r2SCAN with half a core hole predicts that an O atom (neighbours In at 2.06 Å (which has 5 O), In at 2.09 Å (4 O), In at 2.14 Å (6 O); 3.53 Å from the defect) at an O vacancy (charge +2; the missing O was bonded to 3 In; nearest metals In at 2.5 Å, In at 2.6 Å, In at 2.9 Å, Ga at 3.1 Å and In at 3.2 Å) in amorphous InGaO_x (In/Ga = 3/1) (broadening width 1 eV, energies corrected to reproduce the experimental peak in ZnO) (remark: such values missed their lab check; a learned potential made the glass; includes a lasting rearrangement of the glass) has an O K-edge NEXAFS peak position (5th of 6) of 544.0 eV and an O K-edge NEXAFS peak position (6th of 6) of 546.6 eV.